Simulation summary

* chalcopyrite zinc silicon diarsenide: HSE06@PBE computed band gap 1.63 eV [lab value: band gap 1.7 eV (chalcopyrite, 300 K, direct)]
* BaSrZr2O6 in Pmm2: DFT-LDA CBM effective mass 0.56 m0
* HfZrN in Cmmm, ε_[010] = -2%, uniaxial: DFT (PBEsol) volume per atom 15.2 Å3/atom
* Sc6InN7 in R-3m, -1% isotropic strain within the (0001) plane: DFT (PBEsol) out-of-plane strain normal to (0001) 0.488 %
* CsCuO2 in Cmcm: DFT (PBEsol) (remark: doubtful) directional harmonic mean hole mass ⟨1/mh*⟩⁻¹ 3.649 m0
* NaSbSTe in Pmm2, at 4 GPa: RPBE (remark: doubtful) near-Fermi-level density of states (DOS, window half-width ≈ 0.4 eV) 0.211 states/eV per atom
* Sr2TiNbO6 in P4/mmm: DFT (PBEsol) volume per atom 12.4 Å3/atom
* SnCdO2 in P4mm: DFT-LDA volume per atom 16.2 Å3/atom
* Nb4W2C3 in C2/m: LAK (remark: doubtful: it includes the strain energy of another functional's geometry) ΔHf -0.40 eV/atom
* Fe4N in Pm-3m: DFT (PBE) near-Fermi-level density of states (DOS, window half-width ≈ 0.2 eV) 0.877 states/eV per atom, electron spin polarization in an energy window around EF -66.08 %, maximum atom-resolved spin moment 2.943 μB [lab value: ordered moment 3 μB (for Fe, corner site)]
* BeBrCl in Pbam: PBE+D3(BJ) computed band gap 5.66 eV
* VNbO4 in Cmmm: DFT (PBEsol) density ρ 5.341 g/cm³, avg. NN distance rNN 1.972 angstrom, unit-cell parameter a 6.567 angstrom, b lattice parameter 6.658 angstrom, unit-cell parameter c 2.956 angstrom, shortest interatomic distance involving V 1.963 angstrom